With r²SCAN+rVV10, we obtain for the reaction Ge-H* + MoO2Cl2 → Ge-MoO2Cl* + HCl on Si$_{0.5}$Ge$_{0.5}$(100):OH,H with OH on Si and H on Ge in each dimer, alternating sides along the row (1.22 nm² cell) (remark: one random arrangement of the alloy; other bonds change too) a length of the Mo-Ge bond created by the reaction, measured in the product of 2.63 Å. Calculations on the reaction Mo(NtBu)2(NMe2)* + H2 → MoH(NtBu)2* + HNMe2 on Cu2O(100) with 5.6 bridging OH per nm² (a model of copper's native oxide), carrying the product of O-H* + Mo(NtBu)2(NMe2)2 → O-Mo(NtBu)2(NMe2)* + HNMe2 (1.43 nm² cell) with HSE06-D3(BJ)//r²SCAN+rVV10 (remark: not checked against measurements; a higher saddle may lie on the way; an approximate top, which may be no true saddle) yield an energy barrier with respect to the adsorbed state of 0.98 eV and an apparent activation energy relative to the separated reactants of 0.86 eV.